compound	symmetry	system	measured	method	remark	result
Mg2SiGeO6	R3	-	-	PBE	doubtful	hole mass (harmonic mean over directions) 2.612 m_e
ZnSnO2	P4mm	-	-	optB88-vdW+U	doubtful	hole mass (harmonic mean over directions) 2.015 m_e
ZnSiCS	P3m1	with the lattice vectors of CdSiCS	-	PBEsol	-	hole mass (harmonic mean over directions) 0.410 m_e
Ti2Si3C5	R3m	-	-	rSCAN	doubtful	hole mass (harmonic mean over directions) 0.733 m_e
Al2LuYO6	P-3m1	ε_biax = +2% in the (10-10) plane	-	r²SCAN	-	hole mass (harmonic mean over directions) 1.296 m_e; energy relative to the unstrained cell 8.091 meV/atom; mean in-plane stress, positive in tension 5.814 GPa
ordered In0.5Ga0.5N	P3m1	-	-	GLLB-SC	-	hole mass (harmonic mean over directions) 0.318 m_e
GeCP2H5I3	Amm2	-	-	PBE+D3(BJ)	-	hole mass (harmonic mean over directions) 0.965 m_e
Mo2W2Se5Te3	P3m1	under +2.4% shear between [11-20] and [1-100]	-	LDA	doubtful: the gap is so narrow that the bands may be inverted	hole mass (harmonic mean over directions) 1.191 m_e
Zr2PbBaO6	P4/mmm	uniaxially strained by -4.5% along [110]	-	PBEsol	doubtful	hole mass (harmonic mean over directions) 1.429 m_e
dicopper sulfide	Pn-3m	-	Cu2S (α, orthorhombic): hole mass = 1.8 m_e	r²SCAN	-	hole mass (harmonic mean over directions) 0.564 m_e
CuNaO	P4/mmm	-	-	PBE	doubtful	hole mass (harmonic mean over directions) 1.952 m_e
NbNaSeS	P-6m2	uniaxially strained by -0.75% along [0001]	-	LDA	-	hole mass (harmonic mean over directions) 0.644 m_e; energy relative to the unstrained cell 0.482 meV/atom; uniaxial stress, positive in tension -0.909 GPa
ordered Sn0.2Si0.8C	Imm2	ε_biax = -0.5% in the (001) plane	-	PBEsol	-	hole mass (harmonic mean over directions) 0.581 m_e; energy relative to the unstrained cell 0.702 meV/atom; mean in-plane stress, positive in tension -1.936 GPa
ordered Ge0.25Sn0.75O	Cm	-	-	r²SCAN+rVV10	-	hole mass (harmonic mean over directions) 0.782 m_e
Sc3Ti2N3O4	I-4m2	-	-	SCAN	-	hole mass (harmonic mean over directions) 0.425 m_e
Ga2Al3Sb2As3	Cm	-	-	PBE	-	hole mass (harmonic mean over directions) 0.109 m_e